Simulation summary

Formula & Space group & System & Functional & Workfunction [eV] \\
\hline
TaCoP & Pnma & (210) surface, ending in P over Ta & r²SCAN & 4.4 \\
Ti3O & P312 & (0001) surface, ending in 3 Ti over 3 Ti & r²SCAN & 4.6 \\
Y4IrTe2Se & P2/m & (10-1) surface, ending in Y2IrTe over Y & r2SCAN+rVV10 & 3.6 \\
PrRu2P2 & I4/mmm, tetragonal & (1 0 3) slab, Ru termination above P & r²SCAN & 4.0 \\
NiPt3 & Cmmm, orthorhombic & (0 0 1) slab, NiPt termination above 2 Pt & r²SCAN & 4.8 \\
Ta2Si & I4/mcm & (110) surface, ending in 2 Ta over Ta & r²SCAN & 4.5 \\
La6P3SeS2 & C2/m, monoclinic & (1 0 0) slab, La2PSe termination above La2PS & r2SCAN+rVV10 & 2.7 \\
rock salt HoS & - & (1 0 0) slab, HoS termination above HoS & r²SCAN & 2.3 \\